Computed values

formula & system & theory & remark & A_iso(⁸⁹Y) [MHz] & ⁸⁹Y uniaxial hyperfine constant (A∥ − a_iso)/2 [MHz] \\
\hline
cubic yttrium oxide & substitutional Si on the Y site next to an O vacancy defect (Si(Y)–Vac(O)), charge 0, spin 1/2, on the Y site with 6 O at a mean 2.28 Å, about C1 symmetry, nucleus: Y with 5 O at 2.14 to 2.36 Å, 3.83 Å from the atom with the most spin & r²SCAN on HSE06 geometries & this charge is never the stable one; the isotropic part lacks core polarization & -10.6 & -1.60 \\